Simulation summary

- monoclinic K2Li2MgZnTe4 (Cm): DFT-PBEsol electron effective mass 0.18 m_e